* trigonal Mg2STe (P3m1), ε = -3% along [0001], all other strain components zero: PET-OMat-S (machine-learned potential) (remark: without LO-TO splitting) top zone-centre optical mode 373 1/cm
* Co4Ni (Immm), -1.2% biaxial strain in the (100) plane: PET-OMat-S (machine-learned potential) mean atomic volume 10.6 Å^3/atom
* monoclinic KRbTl2O2 (Cm), -1.6% biaxial strain parallel to (010): BLYP calculated bandgap energy 1.34 eV
* orthorhombic AlB2As2Sb (Imm2): DFT-LDA mean atomic volume 17.5 Å^3/atom
* rhombohedral CdB2SiO6 (R-3): DFT (PBEsol) (remark: without LO-TO splitting) top zone-centre optical mode 1246 1/cm
* rhombohedral Pb4CdSTe4 (R-3m): r2SCAN meta-GGA (remark: without LO-TO splitting) top zone-centre optical mode 188 1/cm
* Ga2S2Te (I41md), +3% uniaxial strain along [100]: DFT (PBEsol) calculated bandgap energy 1.92 eV
* monoclinic LaLuY2O6 (Pm), [100] axis strained uniaxially by +0.5%: r2SCAN meta-GGA softest optical mode frequency at q = 0 (negative if unstable) 81.39 1/cm, average high-frequency dielectric constant 4.237, long-wavelength refractive index n∞ averaged over polarisation directions 2.058
* tetragonal LuSc3In4 (I4/mmm): optB88-vdW (remark: doubtful: it includes the strain energy of another functional's geometry) formation energy -0.43 eV/atom
* tetragonal Be2SeTe (P-4m2): MS-PBEl calculated min. direct gap 2.281 eV
* Mg2Cd2HgTe5 (R3m), -1.2% biaxial strain in the (0001) plane: DFT (PBEsol) (remark: without LO-TO splitting) top zone-centre optical mode 274 1/cm
* trigonal Hf3VAl2C2 (P3m1): DFT (PBEsol) mean atomic volume 15.1 Å^3/atom